bismuth titanium oxide Bi2TiO5 [#62], (001)-oriented surface, outermost layer Bi, subsurface O and O by r2SCAN -> outer atoms move out from slab middle (Bi) -0.24 Å
nickel orthotitanate [#227], (100)-oriented surface, outermost layer a half-occupied layer of Ni2O4, subsurface Ti by r²SCAN+U -> outer atoms move out from slab middle (Ni) -0.15 Å, outer atoms move out from slab middle (O) 0.10 Å
nickel oxide Ni9O10 [#2], (1-11)-oriented surface, outermost layer O, subsurface Ni, O, Ni, O and Ni by r²SCAN+U -> outer atoms move out from slab middle (O) -0.13 Å
wolframite nickel(II) tungstate, (010)-oriented surface, outermost layer 2 O, subsurface Ni by r²SCAN+U -> outer atoms move out from slab middle (O) 0.01 Å